[B3LYP-D4/C-PCM with 12 explicit outer waters] [MoCl4(H2O)2] in water, six-coordinate octahedral, total spin 1: average first-shell Mo–Cl distance = 2.383 angstrom, mean Mo–O(H2O) bond length = 2.083 angstrom, number of hydrogen bonds donated to outer-sphere water molecules = 4, number of H-bonds accepted from outer-shell waters = 2
[B3LYP-D4/C-PCM with 12 explicit outer waters] [MoCl3(OH)(H2O)2]- (solvent: water), octahedral structure, 2S + 1 = 4: average first-shell Mo–Cl distance = 2.488 angstrom, d_avg(Mo–OH) = 2.055 angstrom, mean Mo–O(H2O) bond length = 2.188 angstrom, number of hydrogen bonds donated to outer-sphere water molecules = 5, number of H-bonds accepted from outer-shell waters = 6